Computed values

When the B interstitial in monoclinic HfO₂ (P2₁/c) (in the q = +3 charge state) is calculated with r2SCAN (remark: such values missed their lab check, which had only other elements; the frozen core may make Hf's shifts 10 to 20% too large), the initial-state Hf 4f ΔBE referenced to the defect-free host (1 atom, distance to defect center 2.4 Å, algebraic minimum over 2 nonequivalent sites at that distance) is 0.74 eV, the initial-state Hf 4f core-level shift (CLS, binding-energy scale) from pristine bulk for one atom in the shell 2.4 Å from the defect center, higher in value of the shell's 2 site classes is 0.97 eV, the initial-state Hf 4f core-level shift ΔEB with respect to the perfect crystal for the atom at 2.6 Å from the defect centre is 0.63 eV, the initial-state Hf 4f core-level shift ΔEB with respect to the perfect crystal for the atom at 3.4 Å from the defect centre is 0.63 eV and the Hf 4f binding-energy shift from the defect-free crystal in the initial-state approximation (average of 2 atoms 3.5 Å from the defect center) is 0.81 eV.